Calculated properties

crystal, system, theory, remark, result
amorphous oxide of Ga and Zn in the atomic ratio 2:1, "O atom (neighbours Ga at 1.84 Å (which has 4 O), Ga at 1.85 Å (4 O), Ga at 2.00 Å (5 O)), defect-free, quenched sample 8, 1 eV broadening, energy scale calibrated to ZnO's measured peak", LAK with a full core hole on r2SCAN geometries, such values missed their lab check; a learned potential made the glass, "X-ray absorption onset E_onset at the O K edge (0.25 Mb criterion) 532.84 eV; centre of gravity of the oxygen K-edge X-ray absorption spectrum over 528–548 eV 538.88 eV; 1st peak energy in O K-XANES (of 3 peaks) 534.9 eV; E_peak (O K-edge XAS, 2nd of 3 peaks) 538.5 eV; O K-edge absorption peak energy (3rd of 3 peaks) 547.0 eV"
amorphous In-Ga-Zn-O (In:Ga:Zn = 1:2:1), "O atom (of a hydroxyl; neighbours Ga at 1.93 Å (which has 5 O), Ga at 1.93 Å (4 O); H at 0.970 Å; 0.97 Å from the defect) at interstitial H (charge +1; as a hydroxyl; nearest metals Ga at 2.5 Å, Ga at 2.5 Å, Zn at 2.9 Å, In at 3.0 Å and In at 4.0 Å), 1 eV broadening, energy scale calibrated to ZnO's measured peak", LAK with a full core hole on r2SCAN geometries, such values missed their lab check; a learned potential made the glass; includes a lasting rearrangement of the glass, "X-ray absorption onset E_onset at the O K edge (0.25 Mb criterion) 533.85 eV; centre of gravity of the oxygen K-edge X-ray absorption spectrum over 528–548 eV 539.25 eV; 1st peak energy in O K-XANES (of 2 peaks) 536.2 eV; E_peak (O K-edge XAS, 2nd of 2 peaks) 538.9 eV"
amorphous oxide of Ga and Zn in the atomic ratio 1:1, "O atom (neighbours Ga at 1.81 Å (which has 4 O), Zn at 1.91 Å (4 O), Zn at 1.91 Å (4 O)), defect-free, quenched sample 6, 1 eV broadening, energy scale calibrated to ZnO's measured peak", LAK with a full core hole on r2SCAN geometries, such values missed their lab check; a learned potential made the glass, "X-ray absorption onset E_onset at the O K edge (0.25 Mb criterion) 532.01 eV; centre of gravity of the oxygen K-edge X-ray absorption spectrum over 528–548 eV 538.69 eV; 1st peak energy in O K-XANES (of 4 peaks) 533.6 eV; E_peak (O K-edge XAS, 2nd of 4 peaks) 536.8 eV; O K-edge absorption peak energy (3rd of 4 peaks) 538.7 eV; X-ray absorption peak energy Ep (O K edge, 4th of 4 peaks) 544.8 eV"
amorphous In-Ga-Zn-O (In:Ga:Zn = 1:4:1), "O atom (neighbours Ga at 1.82 Å (which has 4 O), Zn at 1.87 Å (4 O), Zn at 1.95 Å (4 O)), defect-free, quenched sample 6, rearranged to a lower form, 1 eV broadening, energy scale calibrated to ZnO's measured peak", r2SCAN with a full core hole, such values missed their lab check; a learned potential made the glass, "X-ray absorption onset E_onset at the O K edge (0.25 Mb criterion) 532.26 eV; centre of gravity of the oxygen K-edge X-ray absorption spectrum over 528–548 eV 538.38 eV; 1st peak energy in O K-XANES (of 2 peaks) 535.9 eV; E_peak (O K-edge XAS, 2nd of 2 peaks) 543.0 eV"
amorphous oxide of In and Zn in the atomic ratio 1:5, "O atom (neighbours Zn at 2.07 Å (which has 4 O), In at 2.11 Å (4 O), In at 2.12 Å (4 O), Zn at 2.23 Å (4 O); 2.32 Å from the defect) at an O vacancy (charge +2; the missing O was bonded to 3 In and 1 Zn; nearest metals In at 2.3 Å, In at 2.4 Å, In at 2.7 Å, Zn at 2.8 Å and Zn at 3.2 Å), 1 eV broadening, energy scale calibrated to ZnO's measured peak", r2SCAN with a full core hole, such values missed their lab check; a learned potential made the glass, "X-ray absorption onset E_onset at the O K edge (0.25 Mb criterion) 531.24 eV; centre of gravity of the oxygen K-edge X-ray absorption spectrum over 528–548 eV 538.11 eV; 1st peak energy in O K-XANES (of 4 peaks) 534.1 eV; E_peak (O K-edge XAS, 2nd of 4 peaks) 535.9 eV; O K-edge absorption peak energy (3rd of 4 peaks) 544.7 eV; X-ray absorption peak energy Ep (O K edge, 4th of 4 peaks) 546.8 eV"
amorphous oxide of In and Ga in the atomic ratio 1:2, "O atom (neighbours Ga at 1.82 Å (which has 4 O), In at 2.06 Å (5 O), In at 2.12 Å (6 O)), defect-free, quenched sample 6, 1 eV broadening, energy scale calibrated to ZnO's measured peak", LAK with a full core hole on r2SCAN geometries, such values missed their lab check; a learned potential made the glass, X-ray absorption onset E_onset at the O K edge (0.25 Mb criterion) 532.19 eV; centre of gravity of the oxygen K-edge X-ray absorption spectrum over 528–548 eV 538.43 eV; energy of the sole O K-edge XANES peak 535.1 eV
amorphous In-Ga-Zn oxide (In:Ga:Zn = 1:1:4), "O atom (of a hydroxyl; neighbours Zn at 1.99 Å (which has 4 O), Ga at 2.01 Å (4 O), Zn at 2.25 Å (4 O); H at 0.992 Å; 0.99 Å from the defect) at interstitial H (charge +1; as a hydroxyl; nearest metals Zn at 2.4 Å, Ga at 2.4 Å, Zn at 2.6 Å, In at 2.7 Å and Ga at 3.3 Å), 1 eV broadening, energy scale calibrated to ZnO's measured peak", LAK with a full core hole on r2SCAN geometries, such values missed their lab check; a learned potential made the glass; includes a lasting rearrangement of the glass, "X-ray absorption onset E_onset at the O K edge (0.25 Mb criterion) 533.86 eV; centre of gravity of the oxygen K-edge X-ray absorption spectrum over 528–548 eV 539.40 eV; 1st peak energy in O K-XANES (of 2 peaks) 538.2 eV; E_peak (O K-edge XAS, 2nd of 2 peaks) 544.0 eV"
amorphous oxide of Ga and Zn in the atomic ratio 1:2, "mean spectrum of 8 random O atoms, defect-free, quenched sample 6, 1 eV broadening, energy scale calibrated to ZnO's measured peak", LAK with a full core hole on r2SCAN geometries, such values missed their lab check; a learned potential made the glass, X-ray absorption onset E_onset at the O K edge (0.25 Mb criterion) 532.27 eV; centre of gravity of the oxygen K-edge X-ray absorption spectrum over 528–548 eV 538.55 eV; energy of the sole O K-edge XANES peak 535.0 eV